Task: estimate the MACE-MPA-0 (machine-learned potential) result for BaFe2P2Br2 [C2/m].
Answer: formation energy -0.52 eV/atom

Q: What does PBEsol give for Pd2Au2In3Sn [Amm2] (remark: doubtful: it includes the strain energy of another functional's geometry)?
A: The formation energy is -0.35 eV/atom.

Q: What does r2SCAN+rVV10 give for MgLa2O4 [I4/mmm] (+2.4% uniaxial deformation along [110], cell otherwise fixed)?
A: The calculated smallest direct gap is 2.939 eV.

Task: estimate the PW91 result for Pd2GeSi [Pmn21] (biaxially strained by -3% in the (010) plane).
Answer: density of states within about 0.2 eV of the Fermi level 0.230 states/eV per atom